First-principles data

When a two-dimensional crystal of ordered Sn0.5Ge0.5Sb2Te4 is calculated with DFT (r2SCAN), the lattice constant a is 4.307 Å, the length of lattice vector b is 7.473 Å and the distance between the outermost atomic planes is 10.97 Å.

We ran r2SCAN-L on Sc substituting for Ti in Ti2Ir6B (Fm-3m) (1 in 8) and found that its electronic density of states near the Fermi level (within about 0.4 eV) is 0.387 states/eV per atom.

When a germanium dopant on an aluminum site (GeAl) in aluminum diboride (No. 191) (sublattice concentration 1/8) is calculated with OFR2, the electronic density of states near the Fermi level (within about 0.4 eV) is 0.127 states/eV per atom.

When a neutral antimony antisite on the indium site (SbIn) (site 2 of 3) in In6As5Sb (No. 5) (36-site supercell, all Δμ = 0 relative to the elemental phases) is calculated with r2SCAN+rVV10 (remark: doubtful), the defect formation energy is 1.90 eV.

We ran DFT (r2SCAN) on a neutral In vacancy (site 2 of 3) in Rh5In7 (I4mm) (36-atom cell) and found that its avg. 1NN radial relaxation around the defect (+ outward, − inward) is -0.055 Å and its largest host-atom relaxation distance is 0.189 Å.

When Zn8Au3AgZr4 (No. 44) is calculated with SG4, the electronic density of states near the Fermi level (within about 0.4 eV) is 0.483 states/eV per atom.

When the Pt2YGe (10-10) surface (No. 194) (15.0 Å thick film) is calculated with r2SCAN+SOC (remark: doubtful), the electronic density of states near the Fermi level (within about 0.2 eV) is 0.379 states/eV per atom.

When a tin dopant on an antimony site (SnSb) in TiHfSb (No. 129) (sublattice concentration 1/8) is calculated with DFT-PBEsol, the substitution energy is 0.39 eV.

We ran hybrid DFT (HSE06) on Mn substituting for Mo in NbMoCN (P-6m2) (1 in 8) and found that its electronic density of states near the Fermi level (within about 0.4 eV) is 0.276 states/eV per atom.

When a two-dimensional crystal of In2AlSe3 (No. 1) (1 layer thick) is calculated with rev-vdW-DF2, the calculated direct band gap is 1.994 eV.

When a two-dimensional crystal of InSb2Te4 (No. 166) (1 layer thick) is calculated with HSE06+D3(BJ) (remark: doubtful: it includes the strain energy of another functional's geometry), the formation energy from the elements is -0.06 eV per atom.

When the AlZn3 (110) surface (No. 123) (5.9 Å thick film) is calculated with MACE-MPA-0 (machine-learned potential), the surface formation energy is 0.76 J/m2.